Computed values

| compound | symmetry | system | theory | remark | result |
|---|---|---|---|---|---|
| 4H-silicon carbide | P6_3mc, no. 186 | In(Si), Wyckoff site 2b, CN = 4 (C), d_avg = 1.89 Å, elemental reservoirs | r2SCAN with HSE06 band edges | a lower state may be missing; not checked against measurements | defect formation enthalpy with the Fermi energy at midgap 3.73 eV; favored charge state for the Fermi level at the gap center -1 e |
| intermediate in the aqueous oxidation of the Si-Si bond of Si(OH)3-SiH3 (a cluster model of silicon) by peracetic acid | - | 3 further explicit waters, etchant at 1 mol/L, multistep oxidation; at this point: adduct | ωB97M-V/SMD//B3LYP-D4 | - | Wiberg bond order between the central Si and the leaving Si 0.83; intrinsic atomic orbital (IAO) charge on the Si center 1.52 e; IAO charge q(Si) of the leaving atom 0.28 e |
| reaction Ni(CH2CHCH2)Cp(g) + 2 SiH3N(CH3)2(g) → NiSi2(s) + 2 CH3NCH2(g) + 4 C2H2(g) + 5 H2(g) | - | - | ωB97M(2) with measured sublimation enthalpies and rev-vdW-DF2's formation energy of the solid | the same calculation in ωB97M-V missed its lab check | ΔH_r at 298 K 9.99 eV |
| cubic nickel monoaluminide | Pm-3m, no. 221 | phosphorus trapped by the nickel vacancy, P coordination: 8 Al + 6 Ni | DFT (r2SCAN) | - | net Bader charge of phosphorus -2.00 e; P Bader volume 20.8 Å3 |
| cubic niobium | Im-3m, no. 229 | under (001)[100] shear, all other stress components relaxed | DFT (r2SCAN) | - | strain perpendicular to the slip plane at a shear strain of 1.4% 0.0 %; strain perpendicular to the slip plane at a shear strain of 3.5% -0.1 % |
| an adlayer of Cp on Ru(10-15) | - | 1.35 nm² cell | RPBE//rev-vdW-DF2 | not checked against measurements | E_f per adsorbate at 0.7 nm⁻² (average, referenced to CH4(g) and H2(g)) 5.15 eV; E_f per adsorbate at 1.5 nm⁻² (average, referenced to CH4(g) and H2(g)) 5.21 eV; E_f per adsorbate at 2.2 nm⁻² (average, referenced to CH4(g) and H2(g)) 5.35 eV; E_f per adsorbate at 3.0 nm⁻² (average, referenced to CH4(g) and H2(g)) 5.50 eV; E_f per adsorbate at 4.4 nm⁻² (average, referenced to CH4(g) and H2(g)) 6.75 eV |
| the aqueous cleavage of the Ge-O bond of Ge(OH)2F-OGe(OH)3 (a cluster model of GeO2) by H2O2 (keeping its O-O bond) | - | 3 further explicit waters, etchant at 1 mol/L, associative path | ωB97M-V/SMD//B3LYP-D4 | this method missed its lab check | gas-phase electronic component of the free-energy barrier at 25 °C -77.6 kJ/mol; implicit solvation term in ΔG‡ (25 °C) 40.7 kJ/mol; zero-point component ΔE_ZPE of the Gibbs activation energy at 25 °C 11.1 kJ/mol; ΔH_therm contribution to ΔG‡(25 °C) -5.5 kJ/mol; −TΔS contribution to ΔG‡ at 25 °C 68.4 kJ/mol |
| α-Si3N4 | P31c | interstitial Li, with the pure elements as reservoirs | r2SCAN with HSE06 band edges | a lower state may be missing; not checked against measurements | defect formation enthalpy with the Fermi energy at midgap -0.51 eV; favored charge state for the Fermi level at the gap center 1 e |